Simulation summary

Formula  Symmetry  Method  Result
FeMo6Se8  P1  DFT-r2SCAN  m_h* (17° from c) 1.2 m_0; hole effective mass at 17° from the normal to the ac plane 3.3 m_0; hole mass 5° off the bc-plane normal 5.5 m_0
Ba6OSe3S2  C2/m  r²SCAN+rVV10  hole mass 7° off the bc-plane normal 0.72 m_0; hole effective mass along b 1.2 m_0; m_h* (7° from c) 1.5 m_0